Simulation summary

At the PBEsol+SOC level, the Va_O[0] defect (site 3 of 3) in Ag1 O6 V2 (P-1, triclinic) (cell size N_atoms = 36) (remark: doubtful) shows a net μ_spin per cell of 1.983 μB, a largest atomic spin magnetic moment of 0.311 μB and a maximum absolute local orbital moment of 0.040 μB.